| compound | method | clearing potential [eV] | mean surface stress [N/m] | distance to a phase boundary [eV] | segregation energy [eV] |
|---|---|---|---|---|---|
| B in Si(001) at +3% strain under As at Δμ = −0.41 eV | DFT (r2SCAN) | -0.896 | 2.00 | 0.42 | -0.256 |